Calculated properties

Formula  Symmetry  System  Theory  Remark  Result
Mo1 Re1 Te4  -  freestanding sheet, uniaxial Δa/a0 = +0.8%, with a the shortest lattice vector  PBEsol  -  WF 4.4 eV
Cs3 Cu1 O1  P6₃/mmc  uniaxial [1-100] strain of -0.5%  PBE+D3(BJ)  -  theoretical band gap 1.4 eV
ordered Al₀.₇₅In₀.₂₅As  P-43m  -  r²SCAN  without LO-TO splitting  highest-frequency Γ mode without LO–TO splitting 368 cm^-1
Sb3 Sc1 Se3 Te3  R3m  -  SevenNet-0+D3(BJ) (machine-learned potential)  -  mean atomic volume 28 Å³ per atom